Computed values

Q: What does MACE-MPA-0 (machine-learned potential) give for a VTa2CN2(010) slab (Amm2, #38) (13.6 Å thick)?
A: The specific surface energy is 2.69 J m-2.

Q: What does DFT (r2SCAN) give for yttrium platinum tin germanide (Y4Pt4Sn3Ge) (P-43m, #215)?
A: The DOS within ~0.4 eV of EF is 0.865 states/eV per atom.